Q: What does transition-state theory on r2SCAN+rVV10 give for the reaction O-H* + RuCp2 → O-Ru(C5H5)* + CpH (RuCp2 = bis(cyclopentadienyl)ruthenium) at a full inhibitor layer of acetic acid (bound by AcOH + OH* → C2H3O2* + H2O; 0.7 per nm²) on methylated a-SiO₂ representing SiOCH, with surface densities of 2.8 nm⁻² for Si-CH₃ and 1.4 nm⁻² for OH (1.45 nm² periodic slab, gas held at 10 Pa) (remark: not checked against measurements; one patch of a glass that a learned potential made; the slab may have a lower form; with estimated vibrations)?
A: The log10 of the net rate per site in s⁻¹, ignoring competing reactions (150 °C) is -26.1, the log10 of the net rate per site in s⁻¹, ignoring competing reactions (250 °C) is -20.3 and the log10 of the net rate per site in s⁻¹, ignoring competing reactions (350 °C) is -16.4.

Q: What does transition-state theory on HSE06-D3(BJ)//r2SCAN+rVV10 give for the reaction Mo(CO)6 → Mo(CO)5* + CO at a full inhibitor layer of butanoic acid (bound by nPrCOOH + OH* → C4H7O2* + H2O; 4.5 per nm²), less one molecule per cell, on amorphous Al2O3 with 7.2 OH per nm² (1.11 nm² cell, gas at 10 Pa) (remark: not checked against measurements; an unconfirmed saddle; one patch of a glass that a learned potential made; the reference layer relaxed to a lower form; the slab has a lower form; with estimated vibrations)?
A: The log10 of the net rate per site in s⁻¹, ignoring competing reactions (150 °C) is -16.7, the log10 of the net rate per site in s⁻¹, ignoring competing reactions (250 °C) is -13.7 and the log10 of the net rate per site in s⁻¹, ignoring competing reactions (350 °C) is -11.7.

Task: estimate the transition-state theory on r2SCAN+rVV10 result for the reaction RuO4 → RuO3* + O* at a full inhibitor layer of trimethoxy(propyl)silane (bound by Si(nPr)(OMe)3 → SiC5H13O2* + CH3O*; 1.7 per nm²) on bare TiN(100) (1.78 nm² cell, gas at 10 Pa) (remark: not checked against measurements; an unconfirmed saddle; other bonds change too; with estimated vibrations).
Answer: log10 of the net rate per site in s⁻¹, ignoring competing reactions (150 °C) 4.3, log10 of the net rate per site in s⁻¹, ignoring competing reactions (250 °C) 4.3 and log10 of the net rate per site in s⁻¹, ignoring competing reactions (350 °C) 4.2

Task: estimate the transition-state theory on r2SCAN+rVV10 result for the reaction C3H9OSi* + H2O → C3H10OSi + OH* at a full inhibitor layer of (diethylamino)trimethylsilane (bound by SiMe3(NEt2) + H* → SiC3H9* + C4H11N; 2.5 per nm²) on amorphous HfO2 with 6.7 OH per nm² (1.19 nm² cell, gas at 10 Pa) (remark: this method missed its lab check on layers' densities and losses; one patch of a glass that a learned potential made; the loss may only thin the layer).
Answer: log10 of the net rate per site in s⁻¹, ignoring competing reactions (150 °C) 0.8, log10 of the net rate per site in s⁻¹, ignoring competing reactions (250 °C) 0.8, log10 of the net rate per site in s⁻¹, ignoring competing reactions (350 °C) 0.8 and log10 of the net rate per site in s⁻¹, ignoring competing reactions (450 °C) 0.8

Q: What does transition-state theory on rev-vdW-DF2//r2SCAN+rVV10 give for the reaction [C4H9S]* + Hf(NEtMe)4 → NEtMe* + [C4H9S]Hf(NEtMe)3 (Hf(NEtMe)4 = tetrakis(ethylmethylamido)hafnium) at a full inhibitor layer of butanethiol (bound by BuSH → C4H9S* + ½ H2; 5.7 per nm²), less one molecule per cell, on clean Ru(0001) surface (1.57 nm² periodic slab, gas held at 10 Pa) (remark: not checked against measurements; from a constrained structure, not a true saddle; the final products' energy is unknown; with estimated vibrations)?
A: The log10 of the net rate per site in s⁻¹, ignoring competing reactions (150 °C) is -72.7, the log10 of the net rate per site in s⁻¹, ignoring competing reactions (250 °C) is -60.1 and the log10 of the net rate per site in s⁻¹, ignoring competing reactions (350 °C) is -51.6.

Task: estimate the transition-state theory on r2SCAN+rVV10 result for the reaction BuSH → SBu* + H* (by S-H scission, on the surface's metal atoms; BuSH = butanethiol) on W(110), with half a layer of O in threefold hollows (2×1) (1.13 nm² cell, gas at 10 Pa) (remark: this method missed its lab check on sticking probabilities).
Answer: log10 of the net rate per site in s⁻¹, ignoring competing reactions (150 °C) 4.4, log10 of the net rate per site in s⁻¹, ignoring competing reactions (250 °C) 4.4, log10 of the net rate per site in s⁻¹, ignoring competing reactions (350 °C) 4.3 and log10 of the net rate per site in s⁻¹, ignoring competing reactions (450 °C) 4.3

Task: estimate the transition-state theory on r2SCAN+rVV10 result for the reaction [C5H7O2]* + RuCp2 → C5H5* + [C5H7O2]Ru(C5H5) (RuCp2 = bis(cyclopentadienyl)ruthenium) at a full inhibitor layer of acetylacetone (enol) (bound by Hacac + NH2* → C5H7O2* + NH3; 3.4 per nm²), less one molecule per cell, on amorphous Si3N4 with 4.3 NH2 and 4.3 NH per nm² (1.16 nm² cell, gas at 10 Pa) (remark: not checked against measurements; from a constrained structure, not a true saddle; its edge-sharing tetrahedra may be unusually reactive; one patch of a glass that a learned potential made; the final products' energy is unknown; the slab has a lower form; with estimated vibrations).
Answer: log10 of the net rate per site in s⁻¹, ignoring competing reactions (150 °C) -60.8, log10 of the net rate per site in s⁻¹, ignoring competing reactions (250 °C) -49.3 and log10 of the net rate per site in s⁻¹, ignoring competing reactions (350 °C) -41.5

Q: What does transition-state theory on optB88-vdW//r2SCAN+rVV10 give for the reaction [C4H9S]* + Mo(cht)(CO)3 → [C4H9S]Mo(cht)(CO)2* + CO (Mo(cht)(CO)3 = tricarbonyl(cycloheptatriene)molybdenum) at a full inhibitor layer of butanethiol (bound by BuSH → C4H9S* + ½ H2; 5.9 per nm²) on bare Mo(110) (1.54 nm² cell, gas at 10 Pa) (remark: not checked against measurements; a higher saddle may lie on the way; a spectator ligand has slipped on or left its metal; from a constrained structure, not a true saddle; the products lie above the transition state; the separated products may be too high; with estimated vibrations)?
A: The log10 of the net rate per site in s⁻¹, ignoring competing reactions (150 °C) is -33.0, the log10 of the net rate per site in s⁻¹, ignoring competing reactions (250 °C) is -26.7 and the log10 of the net rate per site in s⁻¹, ignoring competing reactions (350 °C) is -22.7.

Q: What does transition-state theory on rev-vdW-DF2//r2SCAN+rVV10 give for the reaction HfCpCl3 → HfCl3* + C5H5* (HfCpCl3 = trichloro(cyclopentadienyl)hafnium) at a full inhibitor layer of aniline (bound by aniline → C6H6N* + ½ H2; 5.4 per nm²), less one molecule per cell, on clean Cu(111) surface (1.48 nm² periodic slab, gas held at 10 Pa) (remark: not checked against measurements; the product can fall back, so it assumes a further step that takes 1 s; the top may be a constrained point on the way into the layer; with estimated vibrations)?
A: The log10 of the net rate per site in s⁻¹, ignoring competing reactions (150 °C) is -35.4, the log10 of the net rate per site in s⁻¹, ignoring competing reactions (250 °C) is -31.3 and the log10 of the net rate per site in s⁻¹, ignoring competing reactions (350 °C) is -28.5.